gahnite (ZnAl2O4), Be replacing Zn (BeZn), sublattice concentration 1/8 by HSE06 (remark: doubtful: it includes the strain energy of another functional's geometry) → substitution energy -1.71 eV
Ag3VTe4 (Pmn2_1), Mo replacing vanadium (Mo_V), sublattice concentration 1/4 by r2SCAN+D3(BJ)-ATM → net spin moment of the cell 1 μB, largest spin moment on one atom 1.149 μB
In2AlN3 (Cm), neutral Cu interstitial (Cu_i), periodic cell with 36 atoms by LDA → computed widest gap near the Fermi level 0.682 eV, computed gap between filled and empty levels 0.000 eV
Sc4IrNiCu2 (R-3m) by PBEsol → density of states within about 0.4 eV of the Fermi level 0.674 states/eV per atom